Computed values

| compound | space group | method | result |
|---|---|---|---|
| La2Ru3Sn5 intermetallic | Ibam | r²SCAN | average Bader volume of La 22.5 Å3; average Bader volume of Ru 22.0 Å3; average Bader volume of Sn 22.8 Å3 |
| magnesium cobalt aluminum silicide (Mg3CoAl3Si2) | P-62m | r²SCAN | product of resistivity and electron mean free path along the least favourable axis 41.4 ×10⁻¹⁶ Ω m² |
| Pd2CuGa intermetallic | I4/mmm | r²SCAN | palladium electric field gradient (Vzz) 4.77 ×10²¹ V/m²; palladium electric field gradient (EFG) asymmetry parameter 0.00; magnitude of the Pd quadrupole coupling constant 76.1 MHz; maximum palladium nuclear quadrupole resonance (NQR) frequency 22.8 MHz; copper electric field gradient (Vzz) -1.95 ×10²¹ V/m²; copper electric field gradient (EFG) asymmetry parameter 0.00 |
| zirconium aluminum nitride (Zr5Al3N) | P63/mcm | r²SCAN | E_form -0.80 eV per atom |
| HfTi3Ru4 intermetallic | Pmmm | r²SCAN | single-crystal elastic constant C44 157 GPa; single-crystal elastic constant C55 90.7 GPa; single-crystal elastic constant C66 91.8 GPa |
| KScTe2O8 | C2/c | r²SCAN | potassium electric field gradient (Vzz) -0.73 ×10²¹ V/m²; potassium electric field gradient (EFG) asymmetry parameter 0.19; magnitude of the K quadrupole coupling constant 1.06 MHz; maximum potassium nuclear quadrupole resonance (NQR) frequency 0.532 MHz; scandium electric field gradient (Vzz) -1.86 ×10²¹ V/m²; scandium electric field gradient (EFG) asymmetry parameter 0.11 |
| barium strontium arsenide (BaSrAs3) | Cmmm | r2SCAN+rVV10 | real dielectric function ε1(633 nm) 4.4; imaginary relative permittivity (2nk) at 633 nm 3.9 |
| rubidium yttrium selenide (RbYSe4) | P4/nbm | r2SCAN+rVV10 | average Bader volume of Rb 28.6 Å3; average Bader volume of Y 15.0 Å3; average Bader volume of Se 30.7 Å3 |
| strontium calcium silver antimonide (SrCaAgSb) | F-43m | r2SCAN+rVV10 | energy offset between the first and second valence bands 2.00 eV |
| SrNi4P2 | Cmmm | r²SCAN | minimum nickel–phosphorus bond distance d_min 2.17 Å; minimum strontium–phosphorus bond distance d_min 3.24 Å |
| chromium manganese aluminum boride (CrMnAlB2) | Amm2 | r²SCAN | single-crystal elastic constant C44 166 GPa; single-crystal elastic constant C55 166 GPa; single-crystal elastic constant C66 206 GPa |
| Ta4V2Si3C3 | C2/c | r²SCAN | atomic volume 12.8 A^3/atom |